In4Mg7Pr3 (C2/m, #12) was studied in r2SCAN+rVV10, with independent particles, where its film's extinction coefficient k at 193 nm equals 1.90, its film's refractive index n at 193 nm equals 0.51 and its thickness for an optical density of 3 at 193 nm equals 62 nm. Within r²SCAN, Nb3S6Ti (P6322, #182) is found to have a density of 4.73 g/cm³, an energy above competing phases of -38 meV/atom, a cohesive energy of 5.64 eV/atom and a states at Fermi level of 0.04 per eV per atom.